Crystal & Symmetry & System & Theory & Remark & Result \\
\hline
monoclinic HfO$_{2}$ & - & substitutional C impurity at the O site, on the O site with 3 Hf neighbours at a mean 2.08 Å, net spin 0 μB at charge +6 and 1 μB at charge +5 & DD-r²SCAN & it has rearranged away from the named sites; one charge is never the lowest (negative U); an unsure charge correction; the host also self-traps holes; such barriers missed their lab check, and real ones can be far lower & classical hole capture barrier at charge +5 from the configuration coordinate diagram 0.09 eV; Marcus barrier height for hole trapping at the defect with charge +5 0.13 eV \\
InGaZnO$_{4}$ & P2/m, monoclinic & substitutional S impurity at the O site, with its cations ordered, on the O site with 1 Ga + 3 In neighbours at a mean 2.15 Å, net spin 1 μB at charge +5 and 0 μB at charge +4, in a metastable form at charge +4 & hybrid DFT (HSE06) & it has rearranged away from the named sites; one charge is never the lowest (negative U); an unsure charge correction; from an extrapolated curve; such barriers missed their lab check, and real ones can be far lower & classical e⁻ capture barrier (CCD curve crossing, q$_{initial}$ = +5) 0.16 eV \\
α-GaN & - & gallium–nitrogen divacancy, net spin 1 μB at charge +1 and 0 μB at charge 0 & hybrid DFT (HSE06) & the carrier changes its orbital on the way; from an extrapolated curve; such barriers missed their lab check, and real ones can be far lower & classical hole capture barrier at charge 0 from the configuration coordinate diagram 0.22 eV \\
4H-SiC & - & substitutional S impurity at the Si site, on the quasi-cubic site of Si, net spin 1 μB at charge -1 and 0 μB at charge -2 & DFT (r2SCAN) & one charge would lose its carrier to a band; such barriers missed their lab check, and real ones can be far lower & classical e⁻ capture barrier (CCD curve crossing, q$_{initial}$ = -1) 0.13 eV; non-radiative electron-capture barrier by Marcus theory, starting from charge state -1 0.12 eV \\
β-Ga2O3 & C2/m & vacancy of O next to interstitial H, on the O site with 3 Ga neighbours at a mean 1.91 Å, net spin 1 μB at charge +2 and 0 μB at charge +1, in a metastable form at charge +1 & DFT (r2SCAN) & one charge is never the lowest (negative U); the pair isn't bound at some charges; such barriers missed their lab check, and real ones can be far lower & classical e⁻ capture barrier (CCD curve crossing, q$_{initial}$ = +2) 0.11 eV; non-radiative electron-capture barrier by Marcus theory, starting from charge state +2 0.07 eV \\
Si-I & - & complex formed by a substitutional Au dopant and a substitutional Te dopant, net spin 1 μB at charge 0 and 0 μB at charge -1 & DFT (r2SCAN) & the carrier changes its orbital on the way; such barriers missed their lab check, and real ones can be far lower & classical e⁻ capture barrier (CCD curve crossing, q$_{initial}$ = 0) 0.01 eV; non-radiative electron-capture barrier by Marcus theory, starting from charge state 0 0.01 eV; Marcus barrier height for hole trapping at the defect with charge -1 0.82 eV \\
α-quartz SiO$_{2}$ & P3$_{2}$21, trigonal & substitutional Pd impurity at the Si site, net spin 2 μB at charge 0 and 1 μB at charge -1, in a metastable form at charge -1 & DFT (r2SCAN) & the spin is unsure; a lower state was found; from an extrapolated curve; such barriers missed their lab check, and real ones can be far lower & classical e⁻ capture barrier (CCD curve crossing, q$_{initial}$ = 0) 2.28 eV; classical hole capture barrier at charge -1 from the configuration coordinate diagram 0.59 eV \\
monoclinic ZrO2 & P21/c & vacancy of O, on the O site with 4 Zr neighbours at a mean 2.21 Å, net spin 0 μB at charge 0 and 1 μB at charge -1 & hybrid DFT (HSE06) & from an extrapolated curve; such barriers missed their lab check, and real ones can be far lower & classical e⁻ capture barrier (CCD curve crossing, q$_{initial}$ = 0) 0.05 eV; non-radiative electron-capture barrier by Marcus theory, starting from charge state 0 0.05 eV \\
β-Si$_{3}$N$_{4}$ & - & substitutional Ir impurity at the Si site, net spin 1 μB at charge -4 and 0 μB at charge -5 & HISS & an unsure charge correction; such barriers missed their lab check, and real ones can be far lower & classical e⁻ capture barrier (CCD curve crossing, q$_{initial}$ = -4) 0.05 eV; non-radiative electron-capture barrier by Marcus theory, starting from charge state -4 0.04 eV \\
diamond-cubic Ge & Fd-3m, cubic & substitutional Ta dopant, net spin 1 μB at charge 0 and 2 μB at charge -1 & DD-r²SCAN & such barriers missed their lab check, and real ones can be far lower & classical e⁻ capture barrier (CCD curve crossing, q$_{initial}$ = 0) 1.59 eV; non-radiative electron-capture barrier by Marcus theory, starting from charge state 0 1.57 eV; Marcus barrier height for hole trapping at the defect with charge -1 0.39 eV \\
HfZrO4 & Pc & Mg on Hf's site, net spin 0 μB at charge 0 and 1 μB at charge -1 & DD-r²SCAN & the same atoms are lower as another defect; one charge is never the lowest (negative U); one vibration describes it poorly; the host also self-traps holes; such barriers missed their lab check, and real ones can be far lower & classical hole capture barrier at charge -1 from the configuration coordinate diagram 0.46 eV \\